Computed values

Compound, System, Method, Shortest distance from the molecule's O to the surface's Pt [Å], Shortest distance from the molecule's Cl to the surface's Pt [Å], Shortest distance from the molecule's Mo to the surface's Pt [Å], Vertical distance of the precursor's Mo above the undisturbed layer's highest heavy atom [Å], q_Bader of the adsorbed molecule [e]
clean Pt(111), "MoO2Cl2 adsorbed on a full inhibitor layer of aniline (bound by aniline → aniline*; 1.8 per nm²), 1.67 nm² cell", r2SCAN+rVV10, 2.31, 2.41, 2.52, -0.4, -0.66